* amorphous indium-gallium oxide (3:1 In:Ga), O atom (bonded to 4 In; 3.04 Å from the defect) at an O vacancy with one H 3.6 Å away (charge -1; as H on metal; the missing O was bonded to 3 In and 1 Ga; the metals nearest to the vacant site are Ga at 1.3 Å, In at 1.7 Å, In at 2.6 Å, In at 2.6 Å and In at 3.7 Å): HSE06 on r²SCAN geometries (remark: such values missed their lab check; a learned potential made the glass; metals trap two of the electrons, and in HSE06 such forms are almost never as stable as charge +1) ¹⁷O C_Q 2.22 MHz